First-principles data

Ba2VN3 (Cmcm) by DFT-r2SCAN => r2SCAN gap without the coupling 1.12 eV
HfLaGe (I4/mmm) by DFT-r2SCAN => states at Fermi level with spin-orbit coupling 0.53 per eV per atom
K3Sm2ErTe6 (C2/m) by r2SCAN+rVV10 => nearest neighbours (Er–Te) 3.08 Å, nearest neighbours (Sm–Te) 3.14 Å, nearest neighbours (K–Te) 3.46 Å
BaNbO6As (P2_1/c) by DFT-r2SCAN => elastic constant (C46) -8.4 GPa
FeTa3 (P4/mmm) by DFT-r2SCAN => largest spin moment within a sphere 1.72 μB
AlMo2B2 (P4/mbm) by DFT-r2SCAN => electrons per atom (filled shells, Mo 4d) 5.3, band centre from the Fermi level (filled shells, Mo 4d) -2.91 eV, electrons per atom (filled shells, Al 3p) 1.8, band centre from the Fermi level (filled shells, Al 3p) -4.72 eV, electrons per atom (filled shells, B 2p) 2.5, band centre from the Fermi level (filled shells, B 2p) -4.42 eV
ZnZr3 (Pmma) by DFT-r2SCAN => resistivity times mean free path along worst axis 39.3 ×10⁻¹⁶ Ω m²
CuPt12Pd3 (P4/mmm) by DFT-r2SCAN => mean Bader basin volume (Pd) 13.4 Å³, mean Bader basin volume (Pt) 15.8 Å³, mean Bader basin volume (Cu) 9.8 Å³
Sn2In2Ba2P (C2/m) by DFT-r2SCAN => elastic constant (C11) 74.6 GPa, elastic constant (C12) 9.0 GPa, elastic constant (C13) 20.5 GPa, elastic constant (C22) 64.1 GPa, elastic constant (C23) 18.4 GPa, elastic constant (C33) 50.5 GPa
InVSc2N (P4/mmm) by DFT-r2SCAN => plasma frequency 2.34 eV, rms Fermi velocity 3.10 ×10⁵ m/s, resistivity times mean free path 28.7 ×10⁻¹⁶ Ω m², lowest plasma frequency 2.32 eV, highest plasma frequency 2.39 eV, resistivity times mean free path along best axis 25.7 ×10⁻¹⁶ Ω m²
EuBN2 (R-3c) by DFT-r2SCAN => interband ε2 (3 eV) 0.55, interband ε2 (5 eV) 4.4
AlY2Te (Cmcm) by r2SCAN+rVV10 => energy of formation -1.07 eV/atom
Ga4Sc4La3 (Immm) by DFT-r2SCAN => mean Bader charge (La) 1.18 e, mean Bader charge (Sc) 1.24 e, mean Bader charge (Ga) -2.13 e
SrNbP2O8 (C2/m) by r2SCAN shifted to the HSE06 gap => calculated onset above band gap 0.11 eV, onset of direct absorption at 10 per μm 3.52 eV, direct absorption at 589 nm 0.00 per μm, efficiency of an ideal solar cell 0.5 μm thick by direct absorption 4.9 %
InAgMg2 (P4/mmm) by DFT-r2SCAN => elastic constant (C11) 70.5 GPa, elastic constant (C12) 48.4 GPa, elastic constant (C13) 52.9 GPa, elastic constant (C33) 53.0 GPa, elastic constant (C44) 26.7 GPa, elastic constant (C66) 32.6 GPa
Y2IrCu3Ge4 (P-4m2) by DFT-r2SCAN => states at the Fermi level 0.35 per eV per atom
Pt3Pd3Rh2 (Pmmm) by DFT-r2SCAN => net moment 0.54 μB/atom
Cd3LiKO4 (Cm) by DFT-r2SCAN => electron density of states mass 0.28 m_e, effective density of conduction states at 300 K 3.7e+18 per cm³, distance to the next conduction band 3.69 eV, hole mass 3.2 m_e, hole density of states mass 3.7 m_e, effective density of valence states at 300 K 1.8e+20 per cm³
C4H12F3FeN2O4S (P-1) by r2SCAN+rVV10 => energy above hull 128 meV/atom, cohesive energy 4.23 eV/atom, density 2.20 g/cm³
BiYSiO5 (Pbca) by r2SCAN shifted to the HSE06 gap+SOC => onset of direct absorption at 1 per μm 4.89 eV, calculated onset above band gap 0.03 eV, onset of direct absorption at 10 per μm 4.96 eV, direct absorption at 589 nm 0.00 per μm, efficiency of an ideal solar cell 0.5 μm thick by direct absorption 0.0 %
Mg5Sn2Si2 (Cmce) by DFT-r2SCAN => reflectance (450 nm) 65 %, reflectance (550 nm) 62 %, reflectance (633 nm) 62 %, reflectance (650 nm) 63 %
NaLa2SbO6 (R-3) by DFT-r2SCAN => electron mass (in the ab plane) 1.2 m_e, electron mass (along c) 0.69 m_e
CoKRbCl4 (P2_1/m) by r2SCAN+U+rVV10 => energy above hull 4 meV/atom, density 2.70 g/cm³
Zn3PdMg (P2_1/m) by DFT-r2SCAN => bulk modulus 85 GPa